DFT results

Bi2MgBa2 (Cmc2_1) by PET-MAD-S 1.6 (machine-learned potential) → E_f -1.03 eV per atom
HfTeSe4 (P2/m), sheet, 1 layer by HSE06+D3(BJ) (remark: doubtful: it includes the strain energy of another functional's geometry) → E_f -0.59 eV per atom
Sr8S2TeSe5 (Immm) by MACE-MPA-0+D3(BJ) (machine-learned potential) → E_f -2.13 eV per atom
Sc5GeSe3S2 (Cm) by PET-OMAD-S (machine-learned potential) → E_f -1.69 eV per atom
Pb8Se3Te4S (Pm) by vdW-DF3-opt1 (remark: doubtful: it includes the strain energy of another functional's geometry) → E_f -0.45 eV per atom
FeNbScGe2 (C2/m) by MACE-MPA-0 (machine-learned potential) → E_f -0.52 eV per atom
Zn2CaRb2Se2S2 (Cm) by SevenNet-0 (machine-learned potential) → E_f -1.23 eV per atom
SnAuScS2Se (Cmcm) by PET-MAD-S 1.6 (machine-learned potential) → E_f -1.03 eV per atom
L12 Rh3Nb by r²SCAN → E_f -0.58 eV per atom
Ti6TaIn5 (Cmmm) by vdW-DF2 (remark: doubtful: it includes the strain energy of another functional's geometry) → E_f 0.13 eV per atom
Pd2GdSi3 (P6/mmm) by PBEsol → E_f -0.70 eV per atom
Ga3In5Se5S3 (Cm) by PET-OMat-S+D3(BJ) (machine-learned potential) → E_f -0.54 eV per atom